DFT results

Formula; Space group; System; Method; Remark; Result
orthorhombic ZrSi2 (zirconium disilicide); Cmcm, no. 63; point defect Mn_Zr; r2SCAN; -; "Mn Bader charge 0.72 e; local magnetic moment on Mn 3.56 μB; defect relaxation volume -4.7 Å³; nearest Mn–Si separation 2.63 Å"
Mn interstitial in hydrogenated amorphous silicon nitride (a-SiN:H, 20 at.% H); -; net charge +3, mean of per-cell minimum-energy sites; r2SCAN; "the glass is a bond-switching model; the guest binds to a flaw of the glass in some cells"; "q_Bader(Mn) 1.54 e; net magnetic moment (spin) 4 μB"
tetragonal Ti2CN; I41/amd, no. 141; point defect Mn_Ti, alloy with ordered site occupancies; r2SCAN; -; "Mn Bader charge 1.34 e; local magnetic moment on Mn 3.20 μB; defect relaxation volume -0.5 Å³; nearest Mn–C separation 2.08 Å; nearest Mn–N separation 2.20 Å"